Calculated properties

NaCu4S2O2 (space group P3m1) | DFT (PBE) (remark: doubtful: the cell and its end members may not have kept one structure) | E_mix (ref. NaCu4S4 and NaCu4O4, both P-3m1): 71.12 meV/atom